Computed values

| crystal | symmetry | system | theory | remark | result | expt. |
|---|---|---|---|---|---|---|
| rhombohedral Cu3VTe3Se | R3m, rhombohedral | (02-21) slab | r²SCAN | may be polar | surface energy 0.53 J m-2 | - |
| alpha-zinc pyrophosphate | - | - | r²SCAN | - | density ρ 4.16 g/cc; decomposition energy ΔE_d (compound minus competing phases) -16 meV per atom; cohesive energy 4.88 eV atom⁻¹ | Zn2P2O7 (α, C2/c): density 4.13 g/cm³ (single crystal, X-ray density, X-ray diffraction) |
| Ti8Mo2Os | C2/m | - | r²SCAN | - | cell volume per atom 16.2 Å³/atom | - |
| triclinic Cu7Cr8SbO32 | P-1, triclinic | - | r²SCAN+U | the magnetic order is undecided | net magnetization 0.08 μB per atom | - |
| BaSnF6 | R-3 | Ga on Sn's site | the study of a defect (r²SCAN, against HSE06's band edges, with one trapped carrier's self-interaction removed) | - | defect formation energy E_f (E_F at midgap, most favorable chemical potentials) -0.05 eV | - |
| rock-salt barium polonide | - | - | HSE06 with spin-orbit coupling where it matters, at 300 K | - | m*_DOS,h (HSE06) 0.58 mₑ | - |
| monoclinic Ba3CuAg | P2_1/m, monoclinic | - | r²SCAN+rVV10 | - | formation energy from the elements -0.05 eV atom⁻¹ | - |
| orthorhombic InV2O5 | Cmcm, orthorhombic | - | HSE | - | cell volume per atom 12.0 Å³/atom | - |
| orthorhombic silver metagermanate | P2_12_12_1, orthorhombic | - | GGA-PBEsol | - | density ρ 6.64 g/cc; decomposition energy ΔE_d (compound minus competing phases) 60 meV per atom | - |
| tetragonal ScIrAl5 | P4/mmm, tetragonal | - | r²SCAN | - | density ρ 5.20 g/cc; decomposition energy ΔE_d (compound minus competing phases) 9 meV per atom; cohesive energy 4.85 eV atom⁻¹; DOS at the Fermi level 0.27 per eV per atom | - |
| SbB3O6 | C2 | - | the study of doping limits (r²SCAN, against HSE06's band edges) | - | p-type doping limit relative to the valence band maximum 0.66 eV | - |
| tetragonal MgCd2ZnSe4 | I-4, tetragonal | - | the study of doping limits (r²SCAN+rVV10, against HSE06's band edges) | - | n-type pinning energy below the CBM -0.42 eV; p-type doping limit relative to the valence band maximum 0.00 eV; larger of the n-type and p-type doping limits 0.00 eV | - |
| In2SeS2 | Cc | - | DD-r²SCANH with spin-orbit coupling | - | calculated E_g 1.98 eV | - |
| Zr15TaO32 | I222 | (013) surface | r²SCAN | perhaps lowered by a distortion | surface energy 1.39 J m-2 | - |
| orthorhombic ThNi | Pnma, orthorhombic | - | r²SCAN | - | crystal elongation from the Wulff construction 1.09; equilibrium crystal shape (ECS) flatness 1.021; largest {hkl} Wulff area fraction 39 %; Wulff-averaged surface energy 1.22 J m-2; energy of formation for a particle 5 nanometres in size -0.174 eV atom⁻¹; particle sphericity from the Wulff construction 0.92 | - |
| Ba3Bi2O | Pbam | - | r²SCAN+rVV10 | - | density ρ 6.69 g/cc; decomposition energy ΔE_d (compound minus competing phases) 28 meV per atom; cohesive energy 4.12 eV atom⁻¹ | - |
| orthorhombic Y6Pd2Zn | Immm, orthorhombic | - | r²SCAN | - | K_0 60 GPa | - |
| KMg5Sn2 | R-3m | - | r²SCAN | - | cell volume per atom 27.5 Å³/atom | - |
| PbSb2Te4 | R-3m | - | HSE | - | cell volume per atom 33.8 Å³/atom | - |
| chalcopyrite CuBSe2 | I-42d, tetragonal | - | r²SCAN | - | ionisation energy of a hydrogen-like donor 63.5 meV; donor Bohr radius 11.4 Å; ε_static (point-charge screening) 9.9 | - |
| RbPO3 | P21/c | - | r²SCAN | - | hole polaron level above the VBM 2.72 eV; E_ST(h⁺) 1.195 eV | - |
| orthorhombic BaCaSn | Pnma, orthorhombic | - | HSE | - | calculated minimum direct energy gap 0.69 eV; calculated band-gap energy (incl. SOC) 0.58 eV | - |
| trigonal BiTi2O6 | P-31m, trigonal | - | r²SCAN | - | net magnetization 0.00 μB per atom | - |
| tetragonal Ti4TaGe3 | I4/mcm, tetragonal | (111) slab | r²SCAN | - | surface energy 2.01 J m-2 | - |
| Ba5Y8Zn4O21 | I4/m | (110) surface | r²SCAN+rVV10 | - | ionisation energy 4.09 eV | - |
| tetragonal LaGdO2 | I4_1/amd, tetragonal | (101) slab | r²SCAN | - | workfunction 2.18 eV | - |
| orthorhombic LaFeO3 | Pnma | neutral O vacancy | r²SCAN | - | total magnetic moment change ΔM upon vacancy formation 0.00 Bohr magnetons | - |
| Sr5Ga6O14 | P21/c | start: r²SCAN | G0W0@r²SCAN | - | lowest direct E_g^QP (G0W0 from r2SCAN) 5.64 eV; energy difference between the lowest direct and fundamental quasiparticle gaps (G₀W₀, r²SCAN starting point) 0.02 eV | - |
| monoclinic CdBiSb | C2/m, monoclinic | - | r²SCAN+rVV10 | - | net magnetization 0.00 μB per atom | - |
| cubic La6CoSn2 | Fm-3m, cubic | - | r²SCAN | - | K_0 41 GPa | - |
| tetragonal CaScAs | I4/mmm, tetragonal | - | GGA-PBEsol | - | modulus of rigidity 38 GPa; E-modulus 94 GPa | - |
| rhombohedral Rb2NaH3SeO6 | R3, rhombohedral | NM calculation | r²SCAN | - | density ρ 3.82 g/cc; cohesive energy 3.46 eV atom⁻¹ | - |